Computed values

ZnHg3Se4 (space group Cm)
functional: GGA-PBEsol
cell volume per atom: 27.1 Å^3/atom